Calculated properties

At the HSE06 hybrid DFT level, a substitutional nitrogen atom adjacent to a substitutional gold atom in diamond cubic silicon (charge 0, spin 1, about C3v symmetry, nucleus: Si with 3 Si at 2.34 Å and 1 Au at 2.41 Å, 2.41 Å from the atom with the most spin, mean of 3 alike) (remark: the ground state is unsure; the isotropic part lacks core polarization) shows an isotropic part of the ²⁹Si hyperfine tensor of -50.4 MHz and an axial component b of the ²⁹Si hyperfine tensor (A∥ = a + 2b) of -15.5 MHz.